First-principles data

| compound | space group | case | functional | result |
|---|---|---|---|---|
| YGaAl2N4 | Pmm2 | +2.4% uniaxial strain along [010] | r²SCAN | longest distance from Al to its first shell of neighbours 1.972 Å; mean transverse strain -1.075 % |
| WAlO4 | Cmmm, #65 | +1.2% biaxial strain in the (010) plane | r²SCAN | longest distance from Al to its first shell of neighbours 1.923 Å; strain normal to the (010) plane -0.651 % |
| Al4NP3 | Amm2, #38 | at 8 GPa | r²SCAN | longest distance from Al to its first shell of neighbours 2.239 Å; change in volume -6.620 % |
| ScGaAl2N4 | Pmm2, #25 | +1% biaxial strain in the (001) plane | r²SCAN | longest distance from Al to its first shell of neighbours 1.921 Å; strain normal to the (001) plane -1.259 % |
| Ga2AlN3 | Imm2 | -1% biaxial strain in the (001) plane | r²SCAN | longest distance from Al to its first shell of neighbours 1.889 Å; strain normal to the (001) plane 1.053 % |
| AlBNP | Pmm2, #25 | -1% biaxial strain in the (010) plane | r²SCAN | longest distance from Al to its first shell of neighbours 1.907 Å; strain normal to the (010) plane 0.880 % |
| Al3P2As | Imm2, #44 | +0.8% biaxial strain in the (001) plane | r²SCAN | longest distance from Al to its first shell of neighbours 2.459 Å; strain normal to the (001) plane -0.782 % |
| Zn2GaAl | C2/m, #12 | at 8 GPa | r²SCAN | longest distance from Al to its first shell of neighbours 2.735 Å; change in volume -7.688 % |
| Al4GeO8 | C2/m, #12 | -2% uniaxial strain along [100] | r²SCAN | longest distance from Al to its first shell of neighbours 1.982 Å; mean transverse strain 0.502 % |
| AlB2N3 | Imm2, #44 | -0.5% uniaxial strain along [010] | r²SCAN | longest distance from Al to its first shell of neighbours 1.861 Å; mean transverse strain 0.100 % |
| Sc3Pt2Al | Immm, #71 | -2% biaxial strain in the (001) plane | r²SCAN | longest distance from Al to its first shell of neighbours 3.152 Å; strain normal to the (001) plane 1.883 % |
| InAlBP3 | Cm, #8 | +2.4% uniaxial strain along [010] | PBEsol | longest distance from Al to its first shell of neighbours 2.370 Å; mean transverse strain -0.463 % |